First-principles data

Formula	Space group	Functional	Bulk elastic modulus [GPa]
IrCaLiH6	F-43m, no. 216	DFT (LDA)	54
Zn2PbCs2S4	C2/m, no. 12	DFT-r2SCAN	31
RhRuSrAs2	I-4m2, no. 119	PET-MAD-S 1.6 (machine-learned potential)	78
InAg2Ca	P4/mmm, no. 123	vdW-DF-cx	59